Simulation summary

Na_i near the a-Al2O3/a-InGaZn4O7 interface (1.4 Å into the amorphous Al2O3 from interface 1, bonded to 6 O at charge +1) was studied in DFT-HSE06 (remark: one site in one model; shallow levels aren't counted), where its charge state stable throughout the band gap of amorphous InGaZn4O7 equals 1 e.